First-principles data

DyNiPt3Al5 (Cm) by r2SCAN meta-GGA (remark: 4f moments left out) => net moment 0.00 μB/atom
tetragonal LiZn₂InO₄ (I4̄, no. 82) by r²SCAN+rVV10 => energy of formation -1.77 eV/atom